Simulation summary

| Formula | Symmetry | Functional | Remark | Result |
|---|---|---|---|---|
| L12 Ni₃Ge | Pm3̄m | HSE06 hybrid DFT | doubtful: the average over energy may be far from the value at the Fermi level itself, and can even change the other way | electronic density of states near the Fermi level (within about 0.4 eV) 0.437 states/eV per atom |
| Y₅InAl₄ | P4/mmm | GGA-PBEsol | - | elastic stiffness coefficient c33 78.84 GPa; elastic stiffness coefficient c44 65.23 GPa; isotropic Poisson ratio (VRH) 0.293 |